Simulation summary

SiO2/Si(001), Si atom (bonded to 1 O at 1.69 Å and 3 Si at 2.35 to 2.36 Å; 1.8 Å from the defect's centre; 0.7 Å into the Si from the interface) at a regular Si-Si bond with added H (charge -1; 0.3 Å into the amorphous SiO2 from the interface) in a stack | HSE06 ΔSCF (remark: atoms' shifts narrowly missed their lab check; one small model of the interface; the passivant doesn't stay bonded at the defect; the frozen core made Si's shifts 12% too large in test molecules) | Si 2p binding energy shift with respect to the same atom without the defect -0.43 eV